Simulation summary

B3LYP-D4/C-PCM predicts that the sixth transition state in the aqueous cleavage of the Ge-O bond of GeF3-OSi(OH)3 (a cluster model of a silicate of Ge) by H3PO4 (3 further explicit waters, etchant at 1 mol/L, associative path; at this point: Ge-O breaks) has a length of the Ge–O bond to the leaving group of 3.305 Å and an imag. freq. (abs. value) of 45 cm-1.